Calculated properties

Within r²SCAN with semicore states, an O atom (bonded to 1 In and 3 Zn at 1.92 to 2.06 Å) in low-density amorphous InGaZnO4 (5.53 g/cm³) (non-defective cell, melt-quench realization 6) (remark: such values missed their lab check; a learned potential made the glass; the sign means little, as η is near 1) is found to have a C_Q(¹⁷O) of -2.01 MHz.